Computed values

| compound | symmetry | theory | result |
|---|---|---|---|
| ordered LiTa₀.₁₂₅Nb₀.₈₇₅O₃ | R3 | r2SCAN meta-GGA | Froehlich coupling parameter of the electron polaron 4.05; binding energy of the electron polaron 363 meV; hole Fröhlich coupling constant 4.35; hole polaron stabilization energy 392 meV; mean longitudinal optical phonon energy 85 meV |
| Ag1 Se2 Tm1 | P2₁2₁2₁ | r2SCAN meta-GGA | Froehlich coupling parameter of the electron polaron 1.58; binding energy of the electron polaron 38 meV; polaron effective mass m*p (electron) 1.1 m_e; hole Fröhlich coupling constant 1.32; hole polaron stabilization energy 31 meV; hole polaron effective mass 0.74 m_e |